MoW$_{2}$Si$_{6}$ in Fmmm, (100) surface plane, 4.5 Å thick film
functional: DFT (r2SCAN)
surface energy σ: 2.35 J m-2

tungsten mononitride (WN) in P6$_{3}$mc, (10-10) surface plane, 5.0 Å thick film
functional: DFT (r2SCAN)
remark: doubtful: the cells may differ in a second way, such as a distortion that only some of them made, so their differences needn't come from the stated change
surface energy σ: 1.13 J m-2

NaTl-type CdLi in Fd-3m, (111) surface plane, 11.5 Å thick film
functional: PET-OMat-S (machine-learned potential)
surface energy σ: 0.90 J m-2

FeMn in P4/mmm, (101) surface plane, 9.9 Å thick film
functional: PET-OMat-S (machine-learned potential)
surface energy σ: 2.51 J m-2

GaInNAs in P3m1, (11-20) surface plane, 3.5 Å thick film
functional: DFT (LDA)
surface energy σ: 0.10 J m-2

PdNi3 in Pmmm, (110) surface, 6.2 Å film
functional: DFT-PBEsol
surface energy σ: 2.02 J m-2

delafossite copper indium oxide, (11-20) surface plane, 10.1 Å thick film
functional: DFT (r2SCAN)
surface energy σ: 1.07 J m-2

Ag3Br2I in I4/mmm, (110) surface, 5.8 Å film
functional: DFT-PBEsol
surface energy σ: 0.14 J m-2